First-principles data

Compound  Space group  System  measured  Theory  Remark  Result
BaZnInSn  R3m  -  -  HSE06  -  density of states within about 0.2 eV of the Fermi energy 0.395 states/eV per atom; ⟨v_F⟩ 5.924 10⁵ m/s
Mn3Ge  I4/mmm  -0.5% biaxial strain parallel to (100)  unstrained Mn3Ge (D0_22, I4/mmm): ordered moment 3.4 μB (for Mn, 298 K, composition Mn3.4Ge, site I)  r2SCAN  not the ground state  density of states within about 0.2 eV of the Fermi energy 0.622 states/eV per atom; ⟨v_F⟩ 3.548 10⁵ m/s; near-E_F spin polarization -25.24 %; maximum atom-resolved spin moment 3.462 μ_B; strain energy per atom 54.83 meV atom⁻¹; avg. in-plane stress (+ = tension) -8.294 GPa
Nb4CN  P-3m1  -  -  vdW-DF-C09  -  density of states within about 0.2 eV of the Fermi energy 0.408 states/eV per atom
TaNbWCu3  Pm  -  -  HSE06  -  density of states within about 0.2 eV of the Fermi energy 0.599 states/eV per atom
SrNi2In3  P6/mmm  -  -  LDA  -  density of states within about 0.2 eV of the Fermi energy 0.687 states/eV per atom
In4Bi  P-3m1  -  -  r2SCAN+SOC  -  density of states within about 0.2 eV of the Fermi energy 0.429 states/eV per atom
Hf2Ge  I4/mcm  -  -  r2SCAN  -  density of states within about 0.2 eV of the Fermi energy 0.367 states/eV per atom
Nb3P2  P4/mbm  -  -  AM05  -  density of states within about 0.2 eV of the Fermi energy 0.655 states/eV per atom
NbRh2  P63/mmc  -  -  LDA  -  density of states within about 0.2 eV of the Fermi energy 0.988 states/eV per atom
Y2AuZn  Pm  -  -  PBEsol  -  density of states within about 0.2 eV of the Fermi energy 0.783 states/eV per atom; ⟨v_F⟩ 2.742 10⁵ m/s; G_Hill 25.68 GPa; VRH-averaged elastic modulus E 69.05 GPa; Drude plasma energy ħω_p averaged over directions 3.001 eV; direction-averaged ρλ 19.33 10⁻¹⁶ Ω m²
Ta2Ti4C3  P3m1  -  -  r2SCAN  -  density of states within about 0.2 eV of the Fermi energy 0.891 states/eV per atom
MgSn3  I4/mmm  -  -  WC  doubtful  density of states within about 0.2 eV of the Fermi energy 0.526 states/eV per atom; ⟨v_F⟩ 9.849 10⁵ m/s
ZrNbSe4  I-4m2  ε_[001] = -1.5%, uniaxial  -  LDA (VWN)  -  density of states within about 0.2 eV of the Fermi energy 0.382 states/eV per atom
AuIn  P-1  -  -  PBEsol+D3(BJ)  -  density of states within about 0.2 eV of the Fermi energy 0.248 states/eV per atom; ⟨v_F⟩ 11.68 10⁵ m/s
SrMg2Y  P4/mmm  -  -  BLYP  -  density of states within about 0.2 eV of the Fermi energy 1.034 states/eV per atom; ⟨v_F⟩ 2.630 10⁵ m/s; Drude plasma energy ħω_p averaged over directions 2.854 eV; ω_p (basal plane) 3.134 eV; Drude ħω_p (c-axis component) 2.188 eV; direction-averaged ρλ 18.40 10⁻¹⁶ Ω m²
Ti3Ru4Ta  Pmmm  -  -  LAK  -  density of states within about 0.2 eV of the Fermi energy 0.296 states/eV per atom
Si3C  Pmn21  -1.5% biaxial strain parallel to (100)  -  HSE06  -  density of states within about 0.2 eV of the Fermi energy 0.032 states/eV per atom
CoMn3B2  Fmm2  in the PdMn3B2 lattice  -  r2SCAN  doubtful: two programs disagree under PBEsol  density of states within about 0.2 eV of the Fermi energy 0.437 states/eV per atom; near-E_F spin polarization -34.39 %; maximum atom-resolved spin moment 3.316 μ_B
ScTiRh  P4/nmm  on the lattice of ScTiCu  -  LDA  -  density of states within about 0.2 eV of the Fermi energy 1.125 states/eV per atom
Sr2Au2ZnSi5  Amm2  -  -  WC  -  density of states within about 0.2 eV of the Fermi energy 0.365 states/eV per atom
Cr2Co  Fd-3m  -0.5% biaxial strain parallel to (111)  -  mBEEF  doubtful: the average over energy may be far from the value at the Fermi level itself, and can even change the other way  density of states within about 0.2 eV of the Fermi energy 0.862 states/eV per atom
MoNb3C2N2  P4/mmm  -  -  HSE06  -  density of states within about 0.2 eV of the Fermi energy 0.424 states/eV per atom
Sr4As2N  I4/mmm  in the Sr4Au2N lattice  -  PBEsol  -  density of states within about 0.2 eV of the Fermi energy 0.730 states/eV per atom
Hf3TiC2Si2  P3m1  -  -  r2SCAN+rVV10  -  density of states within about 0.2 eV of the Fermi energy 0.324 states/eV per atom
PdAl6Ge2  P-62m  -  -  LDA  -  density of states within about 0.2 eV of the Fermi energy 0.303 states/eV per atom
cubic Ni4N  -  -  -  WC  -  density of states within about 0.2 eV of the Fermi energy 1.661 states/eV per atom; near-E_F spin polarization -43.70 %; maximum atom-resolved spin moment 0.645 μ_B
ReVB2  Amm2  -  -  LDA  -  density of states within about 0.2 eV of the Fermi energy 0.509 states/eV per atom; ⟨v_F⟩ 4.698 10⁵ m/s
CaNi2P2  I4/mmm  -  -  r2SCAN  -  density of states within about 0.2 eV of the Fermi energy 0.414 states/eV per atom
Ga4N3As  P3m1  ε_[1-100] = +1.5%, uniaxial  -  MVS  -  density of states within about 0.2 eV of the Fermi energy 0.054 states/eV per atom
YPdAg4  F-43m  in the CaPdAg4 lattice  -  BLYP  -  density of states within about 0.2 eV of the Fermi energy 0.692 states/eV per atom
FeCo4Ni  P3m1  -  -  r2SCAN  -  density of states within about 0.2 eV of the Fermi energy 0.752 states/eV per atom; near-E_F spin polarization -66.05 %; maximum atom-resolved spin moment 2.837 μ_B
WTi3N4  Pmm2  -  -  mBEEF  -  density of states within about 0.2 eV of the Fermi energy 0.173 states/eV per atom; near-E_F spin polarization -57.93 %; maximum atom-resolved spin moment 0.701 μ_B